Calculated properties

crystal & space group & functional & result \\
\hline
In2AlGaSe4 & P1 & DFT-HSE06 & directionally averaged hole effective mass (harmonic mean) 0.292 m_0 \\
Th4N2Bi2SO & C222 & OFR2 & directionally averaged hole effective mass (harmonic mean) 0.242 m_0; mixing energy relative to Th$_{2}$NBiO and Th$_{2}$NBiS in the I-4m2 structure -23.95 meV atom⁻¹ \\